Calculated properties

W in place of Ga with additional F near the interface of amorphous SiO₂ atop amorphous InGaZnO₄ in model 2 (within non-crystalline InGaZnO₄, 4.0 Å from interface no. 1) was studied in HISS (remark: one site in one model; shallow levels aren't counted; includes a wider rearrangement of the stack), where its stable charge across the gap of amorphous InGaZnO4 equals 2 e.
a regular Ga atom (as a self-trapping site) near the interface of amorphous HfO2 on amorphous InGaZnO4 (a-InGaZnO₄ side, 6.4 Å from interface 1, site with 4 O nearest neighbors) was studied in HISS (remark: one site in one model; shallow levels aren't counted), where its stable charge across the gap of amorphous InGaZnO4 equals 0.00 e.
W replacing Ga, plus added F, near the interface of an amorphous Al₂O₃ layer on amorphous InGaZnO₄ (within non-crystalline InGaZnO₄, 0.5 Å from interface no. 1) was studied in DFT-HSE06 (remark: one site in one model; shallow levels aren't counted; includes a wider rearrangement of the stack), where its stable charge across the gap of amorphous InGaZnO4 equals 2 e.